Crystal; Space group; Method; Remark; Directionally averaged hole effective mass (harmonic mean) [m_0]
tetragonal CuH4WNS4; I-4; SCAN+rVV10; doubtful; 2.941